DFT results

## CN$_2$O$_2$Y$_2$ [P$\bar{3}$m1]
r2SCAN results
n(Y 4d) per atom summed over filled states: 1.2
occupied Y 4d band center relative to the valence band maximum: -2.80 eV
n(C 2p) per atom summed over filled states: 1.9
occupied C 2p band center relative to the valence band maximum: -4.52 eV
n(O 2p) per atom summed over filled states: 4.9
occupied O 2p band center relative to the valence band maximum: -2.06 eV

## In2ThSnTe4 [P2/m]
r²SCAN+rVV10 results
m$_h$* along b: 0.15 m_0
hole effective mass m$_h$* at 13° to the [101] axis: 0.23 m_0
hole effective mass m$_h$* at 16° to the [10$\bar{1}$] axis: 0.67 m_0

## Cl$_6$MoNaRb$_2$ [Fm$\bar{3}$m]
r²SCAN+U+rVV10 results
V/N: 26.9 A^3/atom

## pyrochlore In$_2$Mn$_2$O$_7$
r²SCAN+U results
⟨q$_{Bader}$⟩(Mn): 2.04 e
⟨q$_{Bader}$⟩(In): 2.01 e
⟨q$_{Bader}$⟩(O): -1.16 e

## La$_3$Fe$_4$CmO$_{12}$ [Pm]
r²SCAN+U results
modulus of the Fe atomic spin moment with SO coupling: 3.92 μB
magnitude of the Cm spin magnetic moment with spin-orbit coupling: 6.23 μB
net μ$_{spin}$ (SOC): 6.83 μB per formula unit

## CoTe$_6$V$_2$ [C2/m]
r²SCAN+rVV10 results
resistivity × MFP, worst axis: 88.8 ×10⁻¹⁶ Ω m²

## Mn$_3$PtRh$_2$ [P$\bar{3}$m1]
r2SCAN results
largest local spin moment inside an integration sphere: 3.98 μB

## Ir$_3$La$_2$P$_4$Zn [P$\bar{4}$m2]
r2SCAN results
V/N: 17.3 A^3/atom